Computed values

Formula & Method & Remark & Result \\
\hline
I-42m Ag2BaGeS4(100) on F-43m GaAs(111)B & r2SCAN+rVV10 & - & work of separation 0.524 J/m²; shortest distance across 2.32 Å; interface dipole 0.279 eV \\
cubic YMg(100)/tetragonal Ba$_2$OTe(001) & r2SCAN+rVV10 & this method failed a lab check: work of separation & work of separation 0.583 J/m² \\
tetragonal BaHCl(001)/tetragonal SnO$_2$(100) heterojunction & r2SCAN+rVV10 with HSE06 band edges & - & valence offset (film less substrate) 2.31 eV; conduction offset (film less substrate) 3.89 eV \\
hexagonal C(0001)/orthorhombic Ca$_3$VN$_3$(010) & r2SCAN+rVV10 & this method failed a lab check: work of separation & work of separation 0.619 J/m² \\
I4/mmm Bi2O2Se(101) on P63/mmc CuScO2(10-10) & r2SCAN+rVV10 with HSE06 band edges & - & valence offset (film less substrate) 0.568 eV; conduction offset (film less substrate) -2.14 eV \\
Y$_3$Si$_5$ contact to ZnTe(110) & DFT-r2SCAN & - & interface energy -0.442 J/m² \\
orthorhombic SrZrO$_3$(010)/cubic PbS(100) & r2SCAN+rVV10 & - & work of separation 1.30 J/m²; shortest distance across 2.68 Å; interface dipole -0.652 eV \\
P-4m2 Ga2AsP(001) [zincblende (100)] on I41/amd TiO2(112) & r2SCAN+rVV10 & - & work of separation 0.670 J/m²; shortest distance across 1.96 Å; interface dipole -0.495 eV \\